RhCl* + H* → Rh* + HCl* on Rh(211) by rev-vdW-DF2 (remark: this method missed its lab check; freeing the products takes more than this barrier; only an estimate, as no saddle converged; a reactant or product has no intact minimum) → barrier height from the separately adsorbed reactants 1.88 eV
the reaction Ru(Me-amd)2(CO)2* + O* → Ru(Me-amd)(CO)2* + CH3NC(CH3)(O)NCH3* on Ru(10-15), Me-amd: N,N'-dimethylacetamidinate by rev-vdW-DF2 (remark: this method missed its lab check; a much lower path may exist; only an estimate, as no saddle converged; further bonds break past the saddle) → barrier height from the separately adsorbed reactants 2.60 eV
elementary step H₂O(ads) + Cl(ads) → HCl(ads) + OH(ads) on the Al-terminated (110) surface of Al₃Ti by rev-vdW-DF2 (remark: this method missed its lab check; a lower minimum lies just before the saddle) → barrier height from the separately adsorbed reactants 0.52 eV
surface reaction NH* + O* → OH* + N* on the Mo(110) surface by rev-vdW-DF2 (remark: this method missed its lab check) → barrier height from the separately adsorbed reactants 1.59 eV